Calculated properties

Within HSE06+D3(BJ)//r2SCAN+rVV10, a single Rh adatom on Si(111), with one CH3 on each top Si atom (unreacted with the surface) (remark: the same calculation in r2SCAN+rVV10 missed its lab check; may include a change of the surface itself; an atom lies within the surface) is found to have an adatom binding energy Eb, free-atom reference (positive = bound) of 4.24 eV.
Within hybrid DFT (HSE06), an Al_Si center in α-quartz SiO2 (P3_221, No. 154) (charge 0, spin 1/2, about C1 symmetry, nucleus: O with 1 Si at 1.67 Å and 1 Al at 1.83 Å, with the most spin) (remark: HSE06, which gave the structure, may spread the hole too far) is found to have an isotropic hyperfine parameter a for ¹⁷O of -43.3 MHz, a ¹⁷O dipolar hyperfine coupling T (A∥ = a_iso + 2T) of -109 MHz, a quadrupolar coupling constant χ of oxygen-17 of -11.5 MHz, an asymmetry of the EFG tensor of 0.66, a net unpaired spin inside the atomic Voronoi polyhedron of 0.711 electrons and a s contribution to the site's PAW-sphere spin magnetisation of 0.011 electrons.
Within r2SCAN+rVV10, the reaction aniline → C6H6N* + H* (by C-H scission) on bare Rh(111) (0.99 nm² cell) (remark: this method missed its lab check on barriers; r2SCAN+rVV10's magnetism here may be an artefact) is found to have a ΔE‡ (from the adsorbed state) of 1.19 eV and an apparent barrier (transition state vs. separated reactants) of -2.06 eV.
The reaction SiH3(NiPr2) → SiH2(NiPr2)* + H* (SiH3(NiPr2) = (diisopropylamino)silane) on clean (111) facet of Cu (simulation cell cross-section 0.88 nm²) was studied in rev-vdW-DF2//r2SCAN+rVV10 (remark: not checked against measurements), where its ΔE, separated reactants → adsorbed products, annealed surface equals -1.19 eV.
substitutional Ta on the Mo site next to S vacancy in freestanding 2H-MoS2 monolayer was studied in hybrid DFT (HSE06), where its equilibrium charge state at midgap equals -1 e, its most positive stable charge state equals 0.00 e and its most negative stable charge state equals -1 e.
Within LAK + Boltzmann transport with a constant mean free path, NiAs-type PtBi (P63/mmc) (r2SCAN structure) (remark: the same calculation in r2SCAN missed its lab check) is found to have an ordinary low-field Hall coefficient RH for B ∥ a at 295 K (negative for electrons) of -1.25 ×10⁻¹⁰ m³/C, a normal Hall coefficient at 295 K in a weak magnetic field parallel to c (negative for n-type conduction) of -1.45 ×10⁻¹⁰ m³/C and an orientation-averaged normal Hall coefficient at 295 K (low field, negative for n-type conduction) of -1.32 ×10⁻¹⁰ m³/C.
Within r2SCAN+rVV10 with HSE06 band edges, an Y_Hf center in CdI2-type HfS2 (remark: this method missed its lab check) is found to have a highest stable charge state of 0.00 e and a lowest stable charge state of -1 e.
Within transition-state theory on r2SCAN+rVV10, the reaction N-H* + Mo(NtBu)2(NMe2)2 → N-Mo(NtBu)2(NMe2)* + HNMe2 (Mo(NtBu)2(NMe2)2 = bis(tert-butylimido)bis(dimethylamido)molybdenum) on AlN(0001) slab in which three of every four top aluminum atoms carry NH2 and the fourth carries NH3 (1.00 nm² slab cell, gas phase at 10 Pa) (remark: this method missed its lab check on sticking probabilities; a lower path may exist; crowded by its periodic images; the polar slab has an unscreened field) is found to have an Arrhenius Ea of the reaction from the adsorbed state at 250 °C of 1.15 eV, a log10(A / s⁻¹) for the reaction from the adsorbed state at 250 °C of 8.9 and a log10 of the rate constant from the adsorbed state in s⁻¹ at 250 °C of -2.2.
The open step along [1-100] on the (0001) surface of Ru (P6_3/mmc, No. 194) (stepped (11-28) face without reconstruction, monolayer steps, 5.4 Å terrace width, two alternating steps averaged, mean of the 6-coordinate Ru atoms counting bonds up to 3.15 Å) was studied in DFT (PBEsol), where its outward displacement from the bulk position normal to the vicinal surface equals -0.18 angstrom, its mean signed deviation of bond lengths from their bulk values equals -3.1 % and its mean energy of the filled d states (EF set to zero) equals -2.45 eV.
An O atom (bonded to 3 In and 1 Ga; 2.80 Å from the defect) at interstitial H (charge -1; as H on metal; nearest metals In at 1.7 Å, Ga at 1.9 Å, Ga at 2.9 Å, In at 3.4 Å and In at 3.5 Å) in InGaZnO4 in the amorphous state was studied in DFT (r2SCAN) (remark: such values missed their lab check; a learned potential made the glass; usually not the lowest form at this charge), where its ¹⁷O C_Q equals -2.79 MHz and its asymmetry ηQ of the quadrupole coupling tensor equals 0.51.
Within PBEsol on rescaled r2SCAN geometries, a Cl_i center in Al3Sc (Pm-3m, No. 221) (in 1 bar HCl + 1 bar H2, provided no compound precipitates) (remark: not checked against measurements) is found to have a log₁₀ solubility of Cl (Cl/host atomic ratio) at 100 °C of -59.2, a log₁₀ solubility of Cl (Cl/host atomic ratio) at 400 °C of -34.5 and a log₁₀ solubility of Cl (Cl/host atomic ratio) at 800 °C of -23.0.
Within hybrid DFT (HSE06), Va_O–N_O in polar orthorhombic HfO2 (Pca2_1, No. 29) (ground-state configuration in each charge state) (remark: the supercell may bias an open shell's anisotropy; not checked against measurements) is found to have a ΔE^f (q = 0, hydrostatic, ΔV/V0 = -1.5%) of 10 meV, a ΔE^f (q = 0, hydrostatic, ΔV/V0 = +1.5%) of -10 meV, an E_form(ε_biax = -2%) − E_form(ε_biax = 0), (001) plane, q = 0 of -93 meV, a formation energy relative to the unstrained crystal at -1% strain under [100] uniaxial stress, defect charge 0 of -18 meV and a formation energy relative to the unstrained crystal at +1% strain under [100] uniaxial stress, defect charge 0 of 19 meV.
The reaction Ru(tmm)(CO)3 → Ru(CO)3* + tmm* (Ru(tmm)(CO)3 = tricarbonyl(trimethylenemethane)ruthenium) at a full inhibitor layer of butanethiol (bound by BuSH → C4H9S* + H*; 5.1 per nm²), less one molecule per cell, on bare C54 TiSi2(001) surface (simulation cell cross-section 1.57 nm²) was studied in optB88-vdW//r2SCAN+rVV10 (remark: not checked against measurements; from a constrained structure, not a true saddle; the slab has a lower form), where its apparent barrier (transition state vs. separated reactants) equals 3.12 eV, its ΔE‡ (from the adsorbed state) equals 3.72 eV and its ΔETS = ETS(with inhibitor) − ETS(without inhibitor), best site on each surface equals 5.55 eV.
An O atom (bonded to 4 In; 2.87 Å from the defect) at an O vacancy (charge 0; the missing O was bonded to 4 In; nearest metals In at 1.8 Å, In at 2.2 Å, In at 2.3 Å, In at 2.4 Å and Ga at 3.6 Å) in a-In-Ga-O (cation ratio In:Ga = 3:1) was studied in HSE06 on r2SCAN geometries (remark: such values missed their lab check; a learned potential made the glass), where its ¹⁷O C_Q equals 3.15 MHz.
Within r2SCAN + spin-orbit coupling + Boltzmann transport with a constant relaxation time, BaRhGe3 (I4mm, No. 107) (geometry optimized at the r²SCAN level) (remark: the same calculation in r2SCAN missed its lab check on Hall coefficients for a constant mean free path; a component's sign depends on the scattering that is assumed) is found to have an ordinary low-field Hall coefficient RH for B ∥ a at 295 K (negative for electrons) of 2.52 ×10⁻¹⁰ m³/C, a normal Hall coefficient at 295 K in a weak magnetic field parallel to c (negative for n-type conduction) of 3.17 ×10⁻¹⁰ m³/C and an orientation-averaged normal Hall coefficient at 295 K (low field, negative for n-type conduction) of 2.73 ×10⁻¹⁰ m³/C.
A surface Al atom (bonded to F and 4 O, and to S of the adsorbate; 1.8 Å below the adsorbate-free surface's top heavy atom) beside intact adsorbed H2S on a-Al2O3 with F coverage of 7.2 nm⁻² (coverage 0.90 × 10¹⁴ cm⁻²) was studied in r2SCAN ΔSCF on r2SCAN+rVV10 geometries (remark: its lab check passed, but had no case like this; one small patch, and a learned potential made the glass; the surface is metastable, as it has a lower form; a bond of the surface opens), where its ΔBE(Al 2p3/2) vs. the substrate peak equals 0.56 eV, its initial-state term of ΔEB(Al 2p3/2) relative to the substrate line equals 0.55 eV and its final-state component of the Al 2p3/2 CLS (referenced to the substrate line) equals 0.01 eV.